First-principles data

Y3Au2In4 (space group C2/m)
functional: r²SCAN
density of electronic states at ε_F: 0.44 per eV per atom

AgBiCdF6 (space group P-6)
functional: r2SCAN shifted to the HSE06 gap
direct optical absorption onset E_onset at 1 μm⁻¹: 5.18 eV
calculated optical absorption onset relative to E_g: 0.23 eV
direct optical absorption onset E_onset at 10 μm⁻¹: 6.39 eV
optical absorption coefficient for vertical transitions at a wavelength of 589 nm: 0.00 per μm
η_max of an ideal 0.5 μm thick solar cell (direct transitions only): 0.0 %

Li6RuH8 (space group Fm-3m)
functional: r²SCAN
energy separation between the two highest valence bands: 0.21 eV

Ti2GaN (space group R3m)
functional: r²SCAN
remark: metallic, and in good metals electrons carry most of the heat
electronic thermal conductivity from the Wiedemann–Franz law at 300 K: 31 W/m·K
Pugh's ductility index (B/G): 1.42
longitudinal acoustic velocity: 7.55 km/s
transverse elastic wave velocity v_t: 4.56 km/s
average elastic wave velocity v_m: 5.04 km/s
θ_D: 639 K
minimum lattice thermal conductivity: 1.7 W/m·K

AgTeS2O8 (space group C2/m)
functional: r2SCAN+rVV10
Ag 4d orbital occupancy per atom: 9.9
VBM-referenced center of mass of the occupied Ag 4d partial DOS: -0.96 eV
Te 5s orbital occupancy per atom: 1.9
VBM-referenced center of mass of the occupied Te 5s partial DOS: -10.12 eV
Te 5p orbital occupancy per atom: 2.2
VBM-referenced center of mass of the occupied Te 5p partial DOS: -4.16 eV

NaCdPuCl6 (space group P-31c)
functional: r2SCAN+U
magnetic moment: 0.56 μ_B/atom

SrNi3Pd4O12 (space group Im-3)
functional: r²SCAN
average spin moment m_s per Ni site including the moments it induces: 1.84 Bohr magnetons

C2H6O (space group Pc)
functional: HSE06
calculated direct band gap: 7.77 eV
calculated band-gap energy (incl. SOC): 7.73 eV

Sr2US4 (space group Pbam)
functional: r2SCAN+rVV10
m_h* (∥ c): 1.2 m₀
hole effective mass along a: 13 m₀

La8AsTe4S3 (space group R-3m)
functional: r2SCAN+rVV10
CIELAB lightness L*: 47
color coordinate a*: 2
CIELAB b* (+ yellow, − blue): -11
C*: 11

Sc2ZrTiP4 (space group P2/m)
functional: r²SCAN
shortest Ti–P distance: 2.56 angstrom
shortest Sc–P distance: 2.61 angstrom
shortest Zr–P distance: 2.62 angstrom

MgTi4GaN2 (space group P-6m2)
functional: r²SCAN
spectral reflectance R(λ) at 450 nm: 47 %
spectral reflectance R(λ) at 550 nm: 51 %
spectral reflectance R(λ) at 633 nm: 50 %
spectral reflectance R(λ) at 650 nm: 50 %

FeTa2S4 (space group P-3m1)
functional: r2SCAN+rVV10
average Bader volume of Fe: 10.3 Å^3
average Bader volume of Ta: 13.1 Å^3
average Bader volume of S: 20.2 Å^3

Cd4Te3O11(TeO3) (space group P-1)
functional: r²SCAN
calculated energy band gap: 2.57 eV

Mg2RhPd (space group P4/mmm)
functional: r²SCAN
average Bader volume of Mg: 5.3 Å^3
average Bader volume of Rh: 25.6 Å^3
average Bader volume of Pd: 24.3 Å^3

BaAg2O2 (space group I41/amd)
functional: HSE06
calculated direct band gap: 3.06 eV
calculated band-gap energy (incl. SOC): 2.98 eV